First-principles data

substitutional In on the As site near the In-terminated InAs(001) surface covered with HfO$_2$ (d = 8.2 Å from interface 1 on the InAs side, upper InAs (001) face with cation termination contacting HfO$_2$, 4×In coordination) was studied in HISS (remark: one site in one model; one charge is only metastable; includes a wider rearrangement of the stack; not converged with the cell's size; its depth differs with its charge; the same calculation in HSE06 missed its lab check), where its ε(+4/+2) − E$_{VBM}$, InAs equals -0.05 eV.